First-principles data

Q: What does G0W0@ωB97X-D3(BJ)//ωB97X-D3(BJ) give for gaseous AlCl(OH) (name: chloro(hydroxo)aluminium) (remark: not checked against measurements)?
A: The EB of occupied level 7 (numbered from the HOMO, degenerate levels grouped) is 13.8 eV, the EB of occupied level 8 (numbered from the HOMO, degenerate levels grouped) is 14.3 eV, the EB of occupied level 9 (numbered from the HOMO, degenerate levels grouped) is 17.7 eV, the EB of occupied level 10 (numbered from the HOMO, degenerate levels grouped) is 24.9 eV and the EB of occupied level 11 (numbered from the HOMO, degenerate levels grouped) is 30.9 eV.

Q: What does G0W0@ωB97X-D3(BJ)//ωB97X-D3(BJ) give for gaseous SOBr2 (name: thionyl bromide)?
A: The EB of occupied level 7 (numbered from the HOMO, degenerate levels grouped) is 15.7 eV, the EB of occupied level 8 (numbered from the HOMO, degenerate levels grouped) is 16.2 eV and the EB of occupied level 9 (numbered from the HOMO, degenerate levels grouped) is 16.3 eV.

Q: What does G0W0@ωB97X-D3(BJ)//ωB97X-D3(BJ) give for gaseous InMe2(OH2) (name: aquadimethylindium) (remark: not checked against measurements)?
A: The EB of occupied level 7 (numbered from the HOMO, degenerate levels grouped) is 13.4 eV, the EB of occupied level 8 (numbered from the HOMO, degenerate levels grouped) is 13.5 eV, the EB of occupied level 9 (numbered from the HOMO, degenerate levels grouped) is 13.6 eV, the EB of occupied level 10 (numbered from the HOMO, degenerate levels grouped) is 14.0 eV, the EB of occupied level 11 (numbered from the HOMO, degenerate levels grouped) is 15.8 eV and the EB of occupied level 12 (numbered from the HOMO, degenerate levels grouped) is 19.8 eV.

Task: estimate the G0W0@ωB97X-D3(BJ)//ωB97X-D3(BJ) result for gaseous CH2I (name: iodomethyl radical) (remark: not checked against measurements).
Answer: EB of occupied level 7 (numbered from the HOMO, degenerate levels grouped) 15.6 eV, EB of occupied level 8 (numbered from the HOMO, degenerate levels grouped) 16.0 eV, EB of occupied level 9 (numbered from the HOMO, degenerate levels grouped) 19.9 eV, EB of occupied level 10 (numbered from the HOMO, degenerate levels grouped) 20.5 eV, EB of occupied level 11 (numbered from the HOMO, degenerate levels grouped) 23.3 eV and EB of occupied level 12 (numbered from the HOMO, degenerate levels grouped) 23.9 eV